At the DFT (r2SCAN) level, neutral arsenic on the sulfur site (As_S) (next to 1 As and 2 Mn) in a sheet of MnAsS₄ (supercell size: 36 atoms) shows a height between the outermost atoms of 2.873 Å, a mean outward shift of the defect site's first shell of neighbours of -0.006 Å and a largest shift of a host atom of 0.114 Å.